DFT results

Calculations on the gas-phase insertion Al(CH3)2Cl + GeH2 → Al(GeH2CH3)(CH3)Cl with r2SCAN-D4//ωB97X-D3(BJ) yield a molar reaction enthalpy ΔrH at T = 298 K of -177.2 kJ mol⁻¹.

Calculations on the C(i)-Va(Al) complex in hexagonal Al5W in P6_322 (Al vacancy at the 6g site) with r2SCAN + defect scattering theory (remark: not checked against measurements; only the initial slope, as a whole at.% may add far less) yield an isotropic average of the dilute-limit defect resistivity per at.% of 51.3 μΩ cm per at.%, a Δρ0,a/c in the dilute limit of 46.2 μΩ cm per at.% and a c-axis residual resistivity per atomic percent in the dilute limit of 61.4 μΩ cm per at.%.

Calculations on Cu on Ge's site in diamond-cubic Ge in Fd-3m (at the measured lattice, charge -1, spin 1, about C3v symmetry, nucleus: Ge with 4 Ge at 2.45 to 2.46 Å, 3.96 Å from the atom with the most spin, mean of 6 alike) with hybrid DFT (HSE06) (remark: the ground state is unsure; probably depends on the cell's size; sensitive to the k-mesh; rough, as it's sensitive to the k-mesh; the isotropic part lacks core polarization) yield a ⁷³Ge A-tensor principal component with the smallest absolute value of -1.95 MHz, a ⁷³Ge A-tensor principal component (second largest in magnitude) of -2.24 MHz and a principal ⁷³Ge HFCC of greatest magnitude of -5.83 MHz.

Calculations on a C atom (in C5HF6O2; bonded to H and 2 C) of reacted hexafluoroacetylacetone (enol) (split into C5HF6O2 (on Hf) and H (on O)) on aminated (001) surface of monoclinic HfO2 with 3.8 bridging NH2 and 3.8 bridging OH groups per nm² (coverage 0.95 × 10¹⁴ cm⁻²) with HSE06 ΔSCF on r2SCAN+rVV10 geometries (remark: not checked against measurements; the surface is metastable, as it has a lower form; other products may be lower) yield a C 1s core-level shift relative to C bonded to H and 2 C in gas-phase Hhfac of -2.55 eV.